First-principles data

Task: estimate the DFT-r2SCAN result for a sheet of CuI in P3m1 (3 layers).
Answer: electron affinity 2.75 eV
When CuI (F-43m) is measured, the electron affinity is 3 eV.

Task: estimate the DFT (LDA) result for Si(001) surface (21.8 Å film, hydrogen-capped).
Answer: electron affinity 4.22 eV